Computed values

Q: What does LDA give for monoclinic ordered Ta0.5Nb0.5As2 (space group #10) (remark: doubtful: it includes the strain energy of another functional's geometry)?
A: The ΔEf is -0.6 eV atom⁻¹.

Task: estimate the PBEsol result for Li4Ba4BiSb3 (space group I4mm).
Answer: ΔEf -1.0 eV atom⁻¹

Q: What does SevenNet-0 (machine-learned potential) give for orthorhombic Ti2MoGe6 (space group #21)?
A: The ΔEf is -0.4 eV atom⁻¹.

Task: estimate the rMS-RPBEl result for monoclinic ordered Hf0.25Zr0.5Ti0.25SO (space group #5).
Answer: ΔEf -2.1 eV atom⁻¹

Q: What does mBEEF give for a sheet of gamma-H4NBr (1 monolayer) (remark: doubtful: it includes the strain energy of another functional's geometry)?
A: The ΔEf is -0.5 eV atom⁻¹.

Q: What does r2SCAN give for orthorhombic ordered Cu2HgSn0.5Ge0.5S4 (space group #38)?
A: The ΔEf is -0.4 eV atom⁻¹.

Task: estimate the PBEsol result for V2CS (space group R-3m).
Answer: ΔEf -0.8 eV atom⁻¹

Q: What does MACE-MPA-0 (machine-learned potential) give for monoclinic Ga2GeO5 (space group #15)?
A: The ΔEf is -1.9 eV atom⁻¹.

Q: What does SevenNet-0 (machine-learned potential) give for Na2TiNi2S4 (space group C2/m)?
A: The ΔEf is -0.9 eV atom⁻¹.

Task: estimate the vdW-DF2 result for tetragonal Pt3Cu (space group #123) (remark: doubtful: it includes the strain energy of another functional's geometry).
Answer: ΔEf 0.1 eV atom⁻¹

Q: What does optB86b-vdW give for cubic InNiSb (space group #216) (remark: doubtful: it includes the strain energy of another functional's geometry)?
A: The ΔEf is -0.1 eV atom⁻¹.

Q: What does PET-OMAD-S (machine-learned potential) give for tetragonal Ta5Te2 (space group #139) (remark: doubtful: it includes the strain energy of another functional's geometry)?
A: The ΔEf is -0.2 eV atom⁻¹.